First-principles data

Calculations on an In atom (bonded to 5 O; 2.74 Å from the defect) at an O vacancy (charge +2; the missing O was bonded to 3 In; nearest metals In at 2.3 Å, In at 2.5 Å, In at 2.7 Å, In at 3.2 Å and Ga at 3.5 Å) in amorphous InGaZnO4 (cooled at 270 K/ps) with DFT-r2SCAN (remark: not checked against measurements; a learned potential made the glass; without the cell's charged background, about 0.2 eV higher per unit of positive charge; with the core hole its sign may differ) yield an In 1s binding energy shift in the initial-state approximation, relative to the In mean in the pristine film of 0.10 eV and an initial-state In 1s core-level binding energy shift relative to the same atom in the defect-free structure of 0.08 eV.